V4WCr3N4 [No. 38] was studied in DFT (r2SCAN), where its DOS near EF (about ±0.4 eV) equals 0.489 states/eV per atom. Ta2MnPd9 [No. 123] was studied in DFT (r2SCAN), where its DOS near EF (about ±0.4 eV) equals 0.462 states/eV per atom, its spin polarization ratio near the Fermi energy equals 6.88 % and its maximum local spin moment equals 4.440 μ_B. Within v2-sregTM, Cr7S8 [No. 12] (at the lattice parameters of Cr7Se8) is found to have a DOS near EF (about ±0.4 eV) of 0.518 states/eV per atom, a spin polarization ratio near the Fermi energy of 45.43 % and a maximum local spin moment of 3.510 μ_B. Y7LuC3N [No. 160] (pressurized to 1.5 GPa) was studied in r²SCAN+SOC, where its DOS near EF (about ±0.4 eV) equals 0.664 states/eV per atom. Within DFT (PBEsol), InSb [No. 63] (under biaxial strain of +1% in the (010) plane, other dimensions fixed) is found to have a DOS near EF (about ±0.4 eV) of 0.387 states/eV per atom, a ΔE vs. the undeformed cell of 1.866 meV/atom and a half-trace of the in-plane stress tensor (compression negative) of 1.099 GPa. Within BEEF-vdW, Ni4Mo3WS16 [No. 5] is found to have a DOS near EF (about ±0.4 eV) of 0.631 states/eV per atom. Within DFT (PBEsol), Ca4FeNi2C5 [C2/m] (+1.5% biaxial strain in the (001) plane) (remark: not the ground state) is found to have a DOS near EF (about ±0.4 eV) of 0.435 states/eV per atom, a spin polarization ratio near the Fermi energy of -49.84 %, a maximum local spin moment of 1.694 μ_B, a ΔE vs. the undeformed cell of 2.053 meV/atom and a half-trace of the in-plane stress tensor (compression negative) of 1.512 GPa. Mo2S2SeTe [No. 11] was studied in BEEF-vdW, where its DOS near EF (about ±0.4 eV) equals 0.310 states/eV per atom. HfTa2Cu3Zn6 [No. 35] was studied in hybrid DFT (HSE06), where its DOS near EF (about ±0.4 eV) equals 0.371 states/eV per atom. MgIn2AlSn2 [Ibam] was studied in optB88-vdW (remark: doubtful), where its DOS near EF (about ±0.4 eV) equals 0.333 states/eV per atom. Cr3AgSe8 [C2/m] (spins ferromagnetic) was studied in DFT (PBEsol), where its DOS near EF (about ±0.4 eV) equals 0.418 states/eV per atom, its spin polarization ratio near the Fermi energy equals 37.82 % and its maximum local spin moment equals 2.762 μ_B. Ti4CdAg [Pmmn] was studied in hybrid DFT (HSE06), where its DOS near EF (about ±0.4 eV) equals 0.486 states/eV per atom, its isotropic shear modulus μ (Hill approximation) equals 48.37 GPa, its VRH-averaged elastic modulus E equals 125.1 GPa, its polycrystalline Poisson's ratio ν (Hill average) equals 0.293, its longitudinal sound speed in the polycrystalline material equals 5.076 km/s and its aggregate shear-wave velocity VS equals 2.745 km/s. MnFe8Pt2Pd [No. 38] (shear strain of +2.25% between the [001] and [010] directions) was studied in r²SCAN+rVV10 (remark: not the ground state; doubtful: the cells may differ in a second way, such as a distortion that only some of them made, so their differences needn't come from the stated change), where its DOS near EF (about ±0.4 eV) equals 0.636 states/eV per atom. Ta3WSeTe7 [No. 160] was studied in vdW-DF-cx, where its DOS near EF (about ±0.4 eV) equals 0.579 states/eV per atom. Within DFT (PBEsol), Mn2Ru2PtNi3 [No. 12] is found to have a DOS near EF (about ±0.4 eV) of 1.099 states/eV per atom and a maximum local spin moment of 3.194 μ_B. CoNi2Cu3Al6 [No. 6] (+4.5% (001) biaxial strain) was studied in DFT (r2SCAN), where its DOS near EF (about ±0.4 eV) equals 0.277 states/eV per atom, its spin polarization ratio near the Fermi energy equals -14.66 % and its maximum local spin moment equals 1.027 μ_B.